Compound, Space group, Theory, Remark, Result
CsNaCr2As2, "P4/nmm, No. 129", DFT-r2SCAN, the magnetic order is undecided, largest atomic moment 3.53 μB; magnetisation 0.51 T; size of the spin polarisation at Fermi level 98 %; lead of parallel spins over the best other order 0.0 meV per magnetic atom
YPaO4, "I4_1/amd, No. 141", DFT-r2SCAN, -, density 8.26 g/cm³; energy above competing phases -156 meV/atom; cohesive energy 7.66 eV/atom